First-principles data

Task: estimate the hybrid DFT (HSE06) result for B at an interstitial site (Bᵢ) in zincblende Si₀.₅Ge₀.₅ (an ordered alloy, charge 0, spin 1/2, about Cs symmetry, nucleus: Ge with 1 B at 1.98 Å and 2 Si at 2.32 Å, with the most spin) (remark: this charge is never the stable one; the isotropic part lacks core polarization).
Answer: ⁷³Ge principal hyperfine coupling constant of smallest magnitude -47.2 MHz, ⁷³Ge hyperfine principal value A_2 (ordered by magnitude) -48.1 MHz and germanium-73 hyperfine interaction along the principal axis of strongest coupling -114 MHz

Task: estimate the hybrid DFT (HSE06) result for a divacancy (V2) (v_Ge–v_Ge) in diamond-cubic Ge (at the measured lattice, charge -2, spin 1, about C2h symmetry, nucleus: Ge with 4 Ge at 2.45 to 2.46 Å, 6.71 Å from the atom with the most spin, mean of 2 alike) (remark: the ground state is unsure; probably depends on the cell's size; the isotropic part lacks core polarization).
Answer: ⁷³Ge principal hyperfine coupling constant of smallest magnitude -5.45 MHz, ⁷³Ge hyperfine principal value A_2 (ordered by magnitude) -5.55 MHz and germanium-73 hyperfine interaction along the principal axis of strongest coupling -6.39 MHz

Q: What does hybrid DFT (HSE06) give for B on Ge's site in α-quartz GeO2 in P3121 (charge 0, spin 1/2, about C1 symmetry, nucleus: Ge with 4 O at 1.74 Å, 4.43 Å from the atom with the most spin) (remark: the isotropic part lacks core polarization)?
A: The ⁷³Ge principal hyperfine coupling constant of smallest magnitude is 0.76 MHz, the ⁷³Ge hyperfine principal value A_2 (ordered by magnitude) is 0.79 MHz and the germanium-73 hyperfine interaction along the principal axis of strongest coupling is 0.81 MHz.